Calculated properties

DFT-r2SCAN predicts that LaAu2AlSi (P4/nmm) (remark: metallic, and in good metals electrons carry most of the heat) has a bulk over shear modulus of 2.17, a longitudinal sound speed of 4.31 km/s, a transverse sound speed of 2.31 km/s, a mean sound speed of 2.58 km/s, a Debye temperature of 282 K and a minimum lattice thermal conductivity of 0.67 W/(m K).
DFT-HSE06 predicts that CsO₈PdS₂ (C2/m, monoclinic) has a calculated band gap of 2.16 eV.
r²SCAN+rVV10 predicts that AsAuTe (P-1, triclinic) has an elastic constant (C44) of 7.8 GPa, an elastic constant (C55) of 15.0 GPa, an elastic constant (C66) of 5.7 GPa, an elastic constant (C14) of 1.8 GPa, an elastic constant (C15) of -11.7 GPa and an elastic constant (C16) of 2.1 GPa.
DFT-r2SCAN predicts that CuRhSnSe4 (Imma) has a bulk modulus of 79 GPa.
r²SCAN + SOC predicts that Li2BaS2 (I4/mmm) has a valence spin splitting of 0.00 meV, a valence spin splitting coefficient α of 0.00 eV Å, a conduction spin splitting of 0.00 meV and a conduction spin splitting coefficient α of 0.00 eV Å.
DFT-r2SCAN predicts that Ca₃Sn₄Zn₂ (C2/m, monoclinic) has a states at the Fermi level per eV per atom of its element (Ca 3d) of 0.15, a states at the Fermi level per eV per atom of its element (Zn 3d) of 0.005, a states at the Fermi level per eV per atom of its element (Sn 5s) of 0.024 and a states at the Fermi level per eV per atom of its element (Sn 5p) of 0.20.
DFT-r2SCAN gives Ni₂Ti₅ZnZr₂ (P4/mbm, tetragonal) a unscreened plasma energy of free electrons of 2.70 eV, a least unscreened plasma energy over polarisations of 1.52 eV, a lowest plasmon of 15.48 eV, a plasmonic quality −ε1/ε2 at 633 nm of 0.05, a sunlight absorbed by an opaque piece of 40 % and a daylight through a 10 nm film of 20 %.
r²SCAN+U predicts that CrF₆In₃ (R-3, rhombohedral) has an electrons per atom (filled shells, F 2p) of 5.6 and a band centre from the valence band top (filled shells, F 2p) of -5.43 eV.